DFT results

Task: estimate the r2SCAN+rVV10 result for Ba2Cd2BiSb3 (space group P-4m2).
Answer: formation energy -0.76 eV per atom

Q: What does r2SCAN give for RbNbB2O6 (space group Pmn21)?
A: The formation energy is -2.71 eV per atom.